compound, space group, system, functional, remark, result
V4SiC3, P63/mmc, (10-12) surface, DFT-r2SCAN, -, vacuum work function 3.89 eV
Ta3ZrN4, Pm-3m, (110) surface, DFT-r2SCAN, perhaps lowered by a distortion, surface energy 1.80 J/m^2
InAuSe2, I-42m, -, r2SCAN+rVV10, -, mean atomic volume 27.8 Å3/atom
Y5Ge3, P63/mcm, -, DFT-r2SCAN, -, shear elastic modulus 55 GPa; tensile modulus 133 GPa
Cr4MnZnS8, F-43m, -, DFT-r2SCAN, -, maximum atomic magnetic moment μ_max 4.07 μ_B; magnetisation μ0M 0.32 T; energetic preference for ferromagnetism over the lowest-lying alternative ordering -3 meV per magnetic atom
ZnCd2Se2S, Cmc21, (100) surface, r2SCAN+rVV10, -, ionisation energy 6.11 eV
NiNa2O2, Cmc21, -, HSE06+D3, -, net magnetic moment μ 0.00 Bohr magnetons per atom
perovskite AlTi3N, -, -, DFT-r2SCAN, -, net magnetic moment μ 0.00 Bohr magnetons per atom
Y4Si3, I-43d, -, DFT-r2SCAN, -, shear elastic modulus 47 GPa; tensile modulus 117 GPa
Heusler AlZrCu2, -, -, DFT-r2SCAN, -, mean atomic volume 14.9 Å3/atom
orthorhombic MgSiN2, -, -, "a photodiode's simulation (drift-diffusion, with HSE06's gap and AMSET on r2SCAN's bands)", -, bandwidth × quantum efficiency 0.00 GHz; photodiode quantum efficiency (QE) at 248 nm 0.00 %
Ga2BaSiSe6, P1, -, r2SCANh, without LO-TO splitting, highest phonon wavenumber at q = 0 (without LO–TO splitting) 443 cm^-1
Bi2OSe2, P4/nmm, -, r2SCAN+rVV10, -, net magnetic moment μ 0.00 Bohr magnetons per atom
AuHf, P4/nmm, (110) surface, DFT-PBEsol, -, surface energy 1.69 J/m^2
AlCdCuTe3, Cm, -, "r2SCAN, on the structure from HSEsol, of the electrons alone, at long wavelengths", -, n_r2SCAN 2.885; optical birefringence from the r2SCAN functional 0.067
CdCuAgSiTe4, I-4, -, HSE06+D3, -, formation enthalpy -0.20 eV per atom
RhScGe, Pnma, -, DFT-r2SCAN, -, lowest zone-centre optical mode frequency 91 cm^-1; maximum zone-center phonon frequency without the nonanalytic correction 280 cm^-1
Ti6CN2, P42/mnm, -, DFT-r2SCAN, -, B0 209 GPa
In2SiSe, I-42d, -, r2SCANh, -, static dielectric constant 14.2
Bi2OF4, C2/c, "gap: G0W0, wavelength: 193, period: 100, width: 30, height: 150", "Meep, on r2SCAN+rVV10 with the gap of G0W0 from r2SCAN", -, wire-grid polarizer extinction ratio at 193 nm 0.4 dB; wire-grid polarizer transmittance at 193 nm 94 %
normal spinel Ga2MnO4, -, -, Boltzmann equation in r2SCAN+U, -, "coherence fraction κC/κL at 300 K (r2SCAN+U, BTE) 3.54 %; mean phonon Γ/ω at 300 K (r2SCAN+U BTE) 1.81 %"
chalcopyrite CdGeP2, I-42d, carriers: electrons, "full matrix elements in PBEsol, on HSE06's bands", -, electron mobility μe (full matrix elements) 3400 cm²/(V s)
AlGe, P-1, -, DFT-r2SCAN, -, ρ_calc 3.91 g cm⁻³; formation energy with respect to competing phases 51 meV/atom; atomization energy per atom 3.68 eV per atom; density of states at the Fermi level 0.02 per eV per atom
chalcopyrite SnZnP2, -, (112) surface, r2SCAN+rVV10, may be polar, surface energy 1.15 J/m^2